Y6In2N (Fm-3m), (110) surface by r2SCAN → work function 3.18 eV
Na3Cd2In9 (Immm), (001) face by r2SCAN+rVV10 → work function 3.61 eV
Zr2Ir (I4/mcm), (111) surface by r2SCAN → work function 3.84 eV
Na7Cd2 (P-3m1), (11-20) surface by r2SCAN+rVV10 → work function 2.88 eV
HfIr2Zn (Fm-3m), (100) surface by r2SCAN → work function 4.08 eV
Th2SeI2 (R-3m), (0001) surface by r2SCAN+D4 → work function 3.28 eV
ScNb4C4 (I4/m), (001) face by r2SCAN → work function 3.60 eV
CaHf2Ir3 (P4/mmm), (001) face by r2SCAN → work function 1.90 eV
Sr3Ag6Cd5 (Immm), (011) face by r2SCAN → work function 3.42 eV
3R-calcium disilicide (R-3m), (10-11) face by r2SCAN+rVV10 → work function 4.17 eV
Th5Rh2 (C2/c), (311) surface by r2SCAN → work function 3.31 eV
Zr4Ta2C5 (C2/m), (131) face by r2SCAN → work function 3.43 eV
Hf2Te3 (P63/mmc), (0001) face by r2SCAN+rVV10 → work function 4.54 eV
Zr2Te3 (R-3), (11-20) surface by r2SCAN → work function 4.66 eV
CaMg4Ir (Pmma), (100) face by PBEsol → work function 3.20 eV
CsAu3Ga2 (Pnma), (011) surface by r2SCAN → work function 3.02 eV